r2SCAN+rVV10 gives orthorhombic Cu3TaTe2Se2 in Cmm2 (at 300 K) a median heat-carrier MFP of 87 nm, a median group velocity of heat-carrying phonons of 1.8 km/s and a median τ_ph (heat carriers) of 49 ps.

r²SCAN predicts that tetragonal CuGa2AsS2 in I-4m2 (at 300 K) has a median heat-carrier MFP of 150 nm, a median group velocity of heat-carrying phonons of 2.6 km/s and a median τ_ph (heat carriers) of 50 ps.

r2SCAN+rVV10 predicts that rhombohedral InSbTe2 in R3m (at 300 K) has a median heat-carrier MFP of 4.6 nm, a median group velocity of heat-carrying phonons of 1.3 km/s and a median τ_ph (heat carriers) of 4.2 ps.

r2SCAN+rVV10 predicts that tetragonal Ba2AuTe2F2 in P-4m2 (at 300 K) has a median heat-carrier MFP of 36 nm, a median group velocity of heat-carrying phonons of 1.7 km/s and a median τ_ph (heat carriers) of 20 ps.

r²SCAN gives monoclinic La(CN2)Cl in P2_1/m (at 600 K) a median heat-carrier MFP of 8.1 nm, a median group velocity of heat-carrying phonons of 2.7 km/s and a median τ_ph (heat carriers) of 2.9 ps.

r2SCAN+rVV10 gives tetragonal barium zirconium arsenide (Ba4ZrAs4) in P4_2/nmc (at 600 K) a median heat-carrier MFP of 14 nm, a median group velocity of heat-carrying phonons of 1.7 km/s and a median τ_ph (heat carriers) of 6.9 ps.

r²SCAN predicts that MnFe3Te4 in Cm (at 300 K) has a median heat-carrier MFP of 72 nm, a median group velocity of heat-carrying phonons of 1.6 km/s and a median τ_ph (heat carriers) of 42 ps.

r²SCAN predicts that orthorhombic Zn2SnSiN4 in Pmn2_1 (at 300 K) has a median heat-carrier MFP of 380 nm, a median group velocity of heat-carrying phonons of 3.6 km/s and a median τ_ph (heat carriers) of 82 ps.